DFT results

tetragonal YMn2Si2 (I4/mmm) by PBEsol → theoretical density 5.599 g/cm3, ⟨d<sub>NN</sub>⟩ 2.465 angstrom, unit-cell edge length a 3.845 angstrom, unit-cell edge length c 10.23 angstrom, mean distance between the yttrium site and the 16 closest atoms 3.092 angstrom [experiment: density 5.18 g/cm³ (ThCr2Si2 type, powder, 293 K, from lattice constants, neutron diffraction), a = 3.943, c = 10.51 Å (ThCr2Si2 type, powder, 293 K, neutron diffraction)]
trigonal Nb<sub>2</sub>SnO<sub>6</sub> (P-3m1), under 2 GPa pressure by r2SCAN → unit-cell edge length a 3.613 angstrom, unit-cell edge length c 8.994 angstrom, theoretical density 6.541 g/cm3, ⟨d<sub>NN</sub>⟩ 2.058 angstrom, shortest Sn–neighbor distance in the first coordination shell 2.394 angstrom, longest Sn–neighbour distance in the first coordination sphere 2.394 angstrom
rhombohedral H<sub>2</sub>NbBiO<sub>6</sub> (R-3) by PBEsol → average electron effective mass 0.83 m_e
A15-type V<sub>3</sub>Ge by rev-vdW-DF2 (remark: doubtful: it includes the strain energy of another functional's geometry) → formation energy per atom -0.34 eV atom⁻¹ [experiment: formation enthalpy -0.3659 eV/atom (cubic, 298 K)]